Computed values

Within PET-MAD-S 1.6 (machine-learned potential), ZnO (zinc(II) oxide) (under uniaxial strain of +1% in the [11-20] direction) is found to have a frequency of the lowest Γ-point optical mode (negative values denote imaginary frequencies) of 91.75 cm-1.
Within GGA-PBEsol, HfZrCN in P3m1 is found to have a frequency of the lowest Γ-point optical mode (negative values denote imaginary frequencies) of 164.8 cm-1.
Within GGA-PBEsol, MgCdZnO₃ in P3m1, No. 156 (+1% (0001) biaxial strain, out-of-plane dimension fixed) is found to have a frequency of the lowest Γ-point optical mode (negative values denote imaginary frequencies) of 35.13 cm-1.
Al₃Si₆N₁₁ in P4bm, No. 100 was studied in PET-OMAD-S (machine-learned potential), where its frequency of the lowest Γ-point optical mode (negative values denote imaginary frequencies) equals -221.1 cm-1.
rock-salt scandium mononitride (under uniaxial strain of -1.2% in the [110] direction) was studied in PET-MAD-S 1.6 (machine-learned potential), where its frequency of the lowest Γ-point optical mode (negative values denote imaginary frequencies) equals 357.6 cm-1.
TiMoCo4 in F-43m was studied in PET-OMat-S (machine-learned potential), where its frequency of the lowest Γ-point optical mode (negative values denote imaginary frequencies) equals -76.88 cm-1.
Mg₃ZnO₄ in P4/mmm, No. 123 was studied in GGA-PBEsol, where its frequency of the lowest Γ-point optical mode (negative values denote imaginary frequencies) equals 146.2 cm-1 and its average high-frequency dielectric constant equals 3.663.
ZrMoSi₂ in R-3m, No. 166 was studied in GGA-PBE, where its frequency of the lowest Γ-point optical mode (negative values denote imaginary frequencies) equals 137.2 cm-1.
Within GGA-PBE, WO₃ (tungsten(VI) oxide) in R-3c, No. 167 is found to have a frequency of the lowest Γ-point optical mode (negative values denote imaginary frequencies) of -269.6 cm-1.
α-stannous oxide in P4/nmm, No. 129 was studied in optB88-vdW, where its frequency of the lowest Γ-point optical mode (negative values denote imaginary frequencies) equals 100.5 cm-1.
Within GFN1-xTB (tight binding), HfSi₅N₈ in Pm, No. 6 is found to have a frequency of the lowest Γ-point optical mode (negative values denote imaginary frequencies) of 51.50 cm-1.
Experiment gives Y2O3 (Ia-3) an electronic permittivity of 3.72 (square of refractive index). Experiment gives Y2O3 (cubic, Ia-3) a refractive index of 1.93 (at 589 nm). A-type yttria was studied in GGA-PBEsol, where its frequency of the lowest Γ-point optical mode (negative values denote imaginary frequencies) equals 140.1 cm-1, its average high-frequency dielectric constant equals 4.503, its directionally averaged long-wavelength refractive index equals 2.122 and its n_e − n_o equals -0.043.
Within PET-OMAD-S (machine-learned potential), Ga2AlBN4 in Cm is found to have a frequency of the lowest Γ-point optical mode (negative values denote imaginary frequencies) of 144.8 cm-1.
LiBiSn₂O₆ in R3, No. 146 was studied in SevenNet-0 (machine-learned potential), where its frequency of the lowest Γ-point optical mode (negative values denote imaginary frequencies) equals 116.1 cm-1.
Within SevenNet-0 (machine-learned potential), antiperovskite lithium oxybromide in Pm-3m, No. 221 is found to have a frequency of the lowest Γ-point optical mode (negative values denote imaginary frequencies) of 156.7 cm-1.
Sr₂ZrTiO₆ in P4/mmm, No. 123 (at 5 GPa) was studied in CHGNet 0.3.0 (machine-learned potential), where its frequency of the lowest Γ-point optical mode (negative values denote imaginary frequencies) equals -152.8 cm-1.